Calculated properties

- Rb2Zn3RuF12 (R-3m, #166): HSE06 calculated band gap 2.61 eV
- MnP4O11 (P-1): r2SCAN+U avg. Bader vol. (Mn) 10.2 Å³, avg. Bader vol. (P) 2.9 Å³, avg. Bader vol. (O) 16.7 Å³
- Ca$_{2}$Pd$_{2}$Zn$_{15}$ (R$\bar{3}$m): r2SCAN formation energy -0.31 eV per atom
- potassium terephthalate (P2$_{1}$/c): r2SCAN+SOC VB spin splitting 0.00 meV, k-linear spin-splitting coefficient of the valence band 0.00 eV Å, conduction-band spin splitting Δ$_{c}$ 0.00 meV, spin-splitting parameter α of the conduction band 0.00 eV Å
- Tl$_{2}$Cu$_{3}$AcF$_{12}$ (R$\bar{3}$m): r2SCAN N(E$_{F}$) including spin-orbit coupling 0.04 per eV per atom
- ScZr$_{2}$Cu (P4mm): r2SCAN second-order elastic constant C$_{11}$ 156 GPa, second-order elastic constant C$_{12}$ 43.9 GPa, second-order elastic constant C$_{13}$ 69.0 GPa, second-order elastic constant C$_{33}$ 126 GPa, second-order elastic constant C$_{44}$ 56.3 GPa, second-order elastic constant C$_{66}$ 32.7 GPa
- Hf$_{2}$Fe$_{5}$AlB$_{2}$ (P4/mbm): r2SCAN product of resistivity and electron mean free path along the least favourable axis 37.9 ×10⁻¹⁶ Ω m², transport spin polarization P$_{t}$ 44 %
- MnPt$_{2}$Zn (P4/mmm): r2SCAN volume-normalized absorption cross section of a small nanosphere in water (400–700 nm) 16 μm²/μm³, volume-normalized absorption cross section of a small nanosphere in water (700–1350 nm) 5.0 μm²/μm³
- Ag$_{3}$Sc$_{3}$AlS$_{8}$ (R$\bar{3}$m): r2SCAN nearest-neighbour Al–S distance 2.45 Å, nearest-neighbour Sc–S distance 2.55 Å, nearest-neighbour Ag–S distance 2.71 Å
- C4H6N11NaO2 (C2/c): r2SCAN+rVV10 (remark: elastically unstable) second-order elastic constant C$_{11}$ 30.3 GPa, second-order elastic constant C$_{12}$ 25.3 GPa, second-order elastic constant C$_{13}$ 29.6 GPa, second-order elastic constant C$_{22}$ 48.8 GPa, second-order elastic constant C$_{23}$ 29.7 GPa, second-order elastic constant C$_{33}$ 35.6 GPa
- SrMgCu2Zn (Imm2): r2SCAN imaginary part of the interband dielectric function at 0.5 eV 106, imaginary part of the interband dielectric function at 0.75 eV 56, imaginary part of the interband dielectric function at 1 eV 33, imaginary part of the interband dielectric function at 1.25 eV 22, imaginary part of the interband dielectric function at 1.5 eV 13, imaginary part of the interband dielectric function at 2 eV 9.6
- Sc4CoNi2Au (R-3m): r2SCAN net magnetic moment μ 0.00 μB per atom
- LaHBr$_{2}$ (P6$_{3}$/mmc): r2SCAN+rVV10 m$_{e}$* (∥ ab) 3.1 m0, electron mass parallel to the c-axis 17 m0
- TlPuBr$_{5}$ (C2/c): r2SCAN+U mean Bader charge on thallium atoms 0.76 e, mean Bader charge on plutonium atoms 2.09 e, mean Bader charge on bromine atoms -0.57 e
- V$_{6}$AuAs (Pm$\bar{3}$): r2SCAN Re(ε) at 633 nm 3.3, imaginary part of the dielectric function at 633 nm 33
- C$_{10}$H$_{8}$N$_{2}$O$_{4}$S (P$\bar{1}$): r2SCAN+rVV10 electric field gradient V$_{zz}$ at S 5.31 ×10²¹ V/m², EFG asymmetry (S) 0.51, unsigned quadrupole coupling constant (QCC) of S 8.92 MHz, highest nuclear quadrupole resonance frequency of sulfur 4.65 MHz
- SrAg2GaSn (Imm2): r2SCAN nearest-neighbour Ag–Ga distance 2.56 Å, nearest-neighbour Ga–Sn distance 2.75 Å, nearest-neighbour Sr–Ag distance 3.43 Å
- NpCoC$_{2}$ (Amm2): r2SCAN 2p-projected electron count per C site in the occupied bands 3.1, centroid of the occupied C 2p PDOS (E$_{F}$ = 0) -5.03 eV
- Fe5ZnGa2 (I4/mmm): r2SCAN imaginary part of the interband dielectric function at 3 eV 10, imaginary part of the interband dielectric function at 5 eV 7.7
- TiFe$_{3}$Si$_{2}$ (P$\bar{3}$m1): r2SCAN second-order elastic constant C$_{11}$ 477 GPa, second-order elastic constant C$_{12}$ 144 GPa, second-order elastic constant C$_{13}$ 150 GPa, second-order elastic constant C$_{33}$ 483 GPa, second-order elastic constant C$_{44}$ 174 GPa, second-order elastic constant C$_{14}$ -11.3 GPa
- Mg2NiP (Amm2): r2SCAN energy width ΔE of the hyperbolic window 0.00 eV, absorptive part ε$_{2}$ of the interband dielectric function averaged from 800 to 2500 nm 29
- Pd$_{2}$RhTe$_{6}$ (P$\bar{3}$1m): r2SCAN+rVV10 imaginary part of the interband dielectric function at 3 eV 10, imaginary part of the interband dielectric function at 5 eV 3.9
- Zr6MnSb2 (P-62m): r2SCAN plasma energy 2.03 eV, RMS Fermi velocity 2.51 ×10⁵ m/s, ρ·λ 32.3 ×10⁻¹⁶ Ω m², lowest free-carrier plasma energy 1.18 eV, largest principal plasma frequency 3.10 eV, electrical resistivity times electron mean free path (ρ·λ) for transport along the best axis 14.0 ×10⁻¹⁶ Ω m²
- La$_{5}$RhGe$_{2}$ (Pbam): r2SCAN DOS at E$_{F}$ 0.68 per eV per atom
- Ta$_{3}$W(PO$_{4}$)$_{6}$ (R3): r2SCAN+U shifted to the HSE06 gap ordinary refractive index at 589 nm 1.77, refractive index at 589 nm for light polarized along c 1.75
- Nb$_{2}$Au (I4/mmm): r2SCAN electric field gradient V$_{zz}$ at Nb -1.98 ×10²¹ V/m², EFG asymmetry (Nb) 0.00, unsigned quadrupole coupling constant (QCC) of Nb 15.3 MHz, highest nuclear quadrupole resonance frequency of niobium 2.55 MHz
- PbTi$_{4}$(PO$_{4}$)$_{6}$ (R$\bar{3}$): r2SCAN second-order elastic constant C$_{15}$ -1.4 GPa
- hafnium diphosphide (P4/nmm): r2SCAN imaginary part of the interband dielectric function at 3 eV 15, imaginary part of the interband dielectric function at 5 eV 16
- C$_{13}$H$_{14}$Cl$_{2}$F$_{6}$N$_{3}$P (P$\bar{1}$): r2SCAN+rVV10 2p-projected electron count per C site in the occupied bands 2.8, DOS-weighted average of E − E$_{VBM}$ over occupied C 2p states -4.97 eV, 1s-projected electron count per H site in the occupied bands 0.7, DOS-weighted average of E − E$_{VBM}$ over occupied H 1s states -5.72 eV, 3p-projected electron count per P site in the occupied bands 0.8, DOS-weighted average of E − E$_{VBM}$ over occupied P 3p states -7.78 eV
- CaBi$_{2}$ZrO$_{6}$ (R3): HSE06 calculated minimum vertical gap between the valence and conduction bands 4.40 eV, calculated energy gap including spin-orbit interaction 3.71 eV, calculated min. direct gap (incl. SOC) 3.77 eV
- ScHfSi$_{4}$ (Amm2): r2SCAN bare conduction-electron plasma energy E$_{p}$ 4.32 eV, smallest eigenvalue of the unscreened plasma frequency tensor 2.93 eV, lowest plasmon frequency 18.27 eV, solar absorptance α$_{s}$ (opaque) 43 %, luminous transmittance of a 10 nm thick film 20 %, energy width ΔE of the hyperbolic window 0.00 eV
- Nb2FeNi3 (P63/mmc): r2SCAN average spin moment per Fe atom including induced moments 4.06 μB